First-principles data

Formula & Symmetry & Case & Method & Remark & Result \\
\hline
hydroxylated hexagonal La$_{2}$O$_{3}$(0001) (10.0 OH/nm²) & - & surface O atom (bonded to 2 La, and to Al of the adsorbate; accepting an H bond from O; 0.4 Å below the adsorbate-free surface's top heavy atom) beside the adsorbed product of the step O-H* + O-AlMe2* → (O)2AlMe* + CH4 (earlier: AlMe3 monomer binds at O-H and loses Me as CH4), surface concentration Γ = 0.83 nm⁻² & HSE06 ΔSCF on r2SCAN+rVV10 geometries & its lab check passed, but had no case like this; one of several forms of this termination; the surface is metastable, as it has a lower form; the product may have lower forms; a little less sure, as it converged slowly & binding energy E$_{b}$ of the oxygen 1s level with respect to the vacuum level of the surface without adsorbates (calibrated to one measured line) 532.51 eV \\
otherwise hydrogen-terminated Si(110) surface & - & band of the symmetric Si-Cl stretch of Cl bonded to Si (mixed with the motion of the slab's own bonds; Si-Si stretch of Si bonded to three Cl and Si; the lower in wavenumber of 2 such; one mode per cell) at the reacting site after the step SiCl4(g) → SiCl3* + Cl* (at two bonded surface atoms (bare Si and bare Si)), 1.3 nm² supercell & rev-vdW-DF2 & not checked against measurements; the product may have lower forms; less sure, as it couples to atoms that were held & absolute IR intensity A per cell (E-field perpendicular to the surface) 2.8 km/mol \\
hydroxylated α-cristobalite SiO$_{2}$(101) (single silanols, 4.9 OH/nm²) & - & reaction O-SnMe(NMe2)2* + NH3 → O-SnMe(NH2)(NMe2)* + HNMe2 (co-reactant's ligand exchange; following O-H* + SnMe(NMe2)3 → O-SnMe(NMe2)2* + HNMe2; the grafted Sn is bonded to one O of the surface), 1.63 nm² surface cell & r2SCAN+rVV10 & - & length of the newly formed Sn–N bond in the product 2.04 Å; length of the newly formed H–O bond in the product 0.99 Å \\
amorphous 1:2:1 indium-gallium-zinc oxide & - & Ga atom (bonded to 4 O; 2.88 Å from the defect) at interstitial H (charge -1; as H on metal; nearest metals Ga at 1.6 Å, Ga at 2.7 Å, Ga at 2.9 Å, Zn at 3.2 Å and Zn at 3.4 Å) & HSE06 on r2SCAN geometries & such values missed their lab check; a learned potential made the glass; usually not the lowest form at this charge & ⁷¹Ga QCC (C_Q) 19.3 MHz \\
gas-phase dissociation Cu(nacnac)(C2H4) → Cu(C2H4) + nacnac & - & nacnac: N,N'-dimethyl-2,4-pentanediiminato & ωB97M-V//ωB97X-D3(BJ) & not checked against measurements & BDE(0 K) 4.58 eV \\
otherwise H-covered 3C-SiC(001)-2×1 & - & reaction Br* + H* → HBr(g) (recombinative desorption) at the two atoms of one dimer (Si-Br and Si-H), surface cell area 1.52 nm² & r2SCAN+rVV10 & this method missed its lab check on barriers; no saddle was found & activation energy 3.98 eV \\
gaseous Ge(NMe2)2 & - & name: bis(dimethylamido)germanium & CCSD(T)//ωB97X-D3(BJ) & not checked against measurements & IP_vert 7.70 eV; adiabatic ionization potential 7.43 eV; electron affinity (adiabatic) 0.04 eV; VDE (anion) 0.45 eV \\
Si-substituted AlAs (F-43m, Al-site dopant fraction 6.25%, dopant concentration 1.4×10²¹ cm⁻³) & - & periodic charge-neutral doping, pristine r2SCAN lattice constants, SOC not included & TASK on r2SCAN geometries & the same calculation in HSE06 missed its lab check; the Fermi level is uncertain & E$_{F}$ − E$_{V}$ 2.776 eV \\
O vacancy in the vicinity of the a-SiO$_{2}$/a-La$_{2}$O$_{3}$ interface & - & 1.5 Å from interface 2 in a-La$_{2}$O$_{3}$, coordinated by 4 La & HSE06 & one site in one model; a lower electronic state wasn't relaxed; a nearby site is lower; a lower state of another sort isn't counted; not converged with the cell's size; this method missed its lab check; includes rebonding & E − E$_{V}$ of amorphous La$_{2}$O$_{3}$ for the vertical +1 → 0 transition 4.39 eV; energy gained by relaxing the defect in charge state 0 from the geometry of charge state +1 0.77 eV; E − E$_{V}$ of amorphous La$_{2}$O$_{3}$ for the vertical 0 → +1 transition 2.82 eV; energy gained by relaxing the defect in charge state +1 from the geometry of charge state 0 0.81 eV; mass-weighted displacement ΔQ between charge states +1 and 0 5.3 amu^½ Å \\
hydroxylated α-Al$_{2}$O$_{3}$(0001) with a bridging OH density of 15.3 nm⁻² & - & band of the bend of OH bonded to two Al (the highest in wavenumber of 3 such; 5 modes per cell) at the reacting site before the step Ru(dmbd)(CO)3 → Ru(dmbd)(CO)2* + CO (dmbd = 2,3-dimethylbutadiene), 1.4 nm² supercell & r2SCAN+rVV10 & such values missed their lab check in r2SCAN+rVV10 & ν̃_harm of the band's lowest-wavenumber component 887 cm⁻¹; max. harmonic freq. in the band 969 cm⁻¹ \\
C1 Ta1 & Fm$\bar{3}$m, no. 225 & isolated 2.23 nm thick (100) slab, 10-atomic-layer film with current flowing along [011] at 300 K & PBEsol on rescaled r2SCAN geometries & not checked against measurements & ballistic conductance divided by width (G$_{b}$/W) 29.0 G₀/nm; conductance per unit cross-section in the ballistic limit 1.01 ×10¹⁵ S/m²; specific ballistic conductance (G/A) divided by its bulk value 0.934; electrical conductivity normalized to the bulk value for the same constant relaxation time 0.852 \\
amorphous CaMgSi2O6 & - & reaction Si-O + HF → Si-F + H-O of one molecule with one Si-O bond, at one 1.6 Å bond picked as typical, with the attacked Si bonded to 4 O, and the leaving O to 1 Si, 1 Mg and 1 Ca at angles of 118° and 144° to the bond, before the molecule comes & r2SCAN+rVV10 & a learned potential made the glass & Bader charge on the attacked Si atom 3.22 e; AIM charge on the departing oxygen atom -1.62 e \\